| compound | case | functional | remark | only stable charge state within the gap of amorphous InGaZnO₄ [e] |
|---|---|---|---|---|
| oxygen vacancy with incorporated chlorine near the interface between amorphous Al₂O₃ and the amorphous InGaZnO₄ beneath it | at a depth of 1.2 Å in amorphous Al₂O₃ from interface 1 | HISS | one site in one model; shallow levels aren't counted; includes a wider rearrangement of the stack | 1 |
| Sn in place of Ga with additional F near the interface of amorphous SiO₂ atop amorphous InGaZnO₄ in model 2 | at a depth of 2.5 Å in amorphous InGaZnO₄ from interface 1 | TASK | one site in one model; shallow levels aren't counted | 0.00 |
| V_O near the a-HfO₂/a-InGaZnO₄ interface | 4.0 Å from interface 1 in a-InGaZnO₄, coordinated by 3 Ga | r2SCAN | one site in one model; shallow levels aren't counted; includes a wider rearrangement of the stack; a lower structure may be missing | 2 |